First-principles data

According to RPBE ΔSCF on r2SCAN+rVV10 geometries, a surface Ru atom (bonded to 9 Ru, and to N and Ti of the adsorbate; 0.1 Å above the adsorbate-free surface's top heavy atom; one of 2 alike) beside the adsorbed product of the step Ti(NMe2)3* → Ti(NMe2)2* + NMe2* (earlier: Ti(NMe2)4 dissociates at its bond to NMe2) on bare Ru(0001) surface (adsorbed at an areal density of 0.99/nm²) (remark: its lab check passed, but had no case like this; the product may have lower forms) has a binding energy of the Ru 3d5/2 photoemission line (zero at the Fermi level, calibrated using one measured line) of 279.81 eV and a ΔEB(Ru 3d5/2) relative to the substrate line of -0.19 eV. At the RPBE ΔSCF on r2SCAN+rVV10 geometries level, a surface Ru atom (bonded to 6 Al and 4 Ru, and to C of the adsorbate; 0.1 Å above the adsorbate-free surface's top heavy atom; one of 2 alike) beside intact adsorbed RuCp2 on bare RuAl(110) (coverage 1.00 per nm²) (remark: its lab check passed, but had no case like this; its calibration, in a metal, may not carry over; at best metastable, as a reacted form is lower) shows a binding energy of the Ru 3d5/2 photoemission line (zero at the Fermi level, calibrated using one measured line) of 278.68 eV. According to PBEsol ΔSCF on r2SCAN+rVV10 geometries, a Ru atom (in a molecule with no bond to the surface; bonded to 10 C) of intact adsorbed RuCp2 on SiO2 (amorphous, 4.1 surface OH per nm²) (adsorbed at an areal density of 0.69/nm²) (remark: its lab check passed, but had no case like this; one small patch, and a learned potential made the glass; the surface is metastable, as it has a lower form; its calibration, in a metal, may not carry over; less sure for a transition metal in a compound) has a Ru 3d5/2 BE (vs. E_vac of the adsorbate-free surface, one-point calibration to experiment) of 285.95 eV. According to HSE06 ΔSCF on r2SCAN+rVV10 geometries, a Ru atom (in C7H9Ru; bonded to 5 C, and to 2 N of the surface) of the adsorbed product of the step N-H* + Ru(EtCp)2 → N-Ru(EtCp)* + EtCpH on β-Si3N4 (0001) facet functionalized with NH2 at 6.0/nm² and NH at 6.0/nm² (adsorbed at an areal density of 0.67/nm²) (remark: its lab check passed, but had no case like this; its calibration, in a metal, may not carry over; the product may have lower forms; less sure for a transition metal in a compound) has a Ru 3d5/2 BE (vs. E_vac of the adsorbate-free surface, one-point calibration to experiment) of 284.34 eV. At the PBEsol ΔSCF on r2SCAN+rVV10 geometries level, a Ru atom (bonded to 6 C, and to 3 W of the surface) of intact adsorbed RuCp2 on bare W(110) surface (adsorbed at an areal density of 0.88/nm²) (remark: its lab check passed, but had no case like this; partly dissociated, with a bond stretched by over 18%; its calibration, in a metal, may not carry over; less sure for a transition metal in a compound) shows a binding energy of the Ru 3d5/2 photoemission line (zero at the Fermi level, calibrated using one measured line) of 279.95 eV.